At the r2SCAN with HSE06 band edges level, interstitial Ti in TiSnO4 (Cm) (remark: further charges may be stable) shows an emission width at 300 K (hole capture at charge +3) of 0.65 eV.

At the DFT (r2SCAN) level, a (1 0 1)-oriented surface of Zr2Te (Pnma) (top layer Zr, then Zr and 2 Te) shows a surface energy of 1.3 J/m².

According to DFT (r2SCAN), a neutral Si vacancy in Ta3Ni2Si (Fd-3m) (Si-rich) has a formation energy of 4.0 eV.

At the r2SCAN+rVV10 with HSE06 band edges level, samarium at the copper position in Cu2MoSe4 (P-42m, no. 111) (remark: further charges may be stable) shows an emission width at 300 K (electron capture at charge +2) of 0.25 eV.